Q: What does ωB97M-V//ωB97X-D3(BJ) give for the gas-phase reaction Ni(tmeda)Cl₂ + AlH(CH₃)₂ → NiH(tmeda)Cl + Al(CH₃)₂Cl (tmeda: tetramethylethylenediamine) (remark: not checked against measurements; a ground state's spin is unsure)?
A: The ΔH_rxn at 298 K is -4.0 kJ/mol, the Gibbs free energy change for the reaction at 100 °C and 1 bar is -7.5 kJ/mol, the Gibbs free energy change for the reaction at 200 °C and 1 bar is -8.5 kJ/mol, the Gibbs free energy change for the reaction at 300 °C and 1 bar is -9.6 kJ/mol and the Gibbs free energy change for the reaction at 400 °C and 1 bar is -10.6 kJ/mol.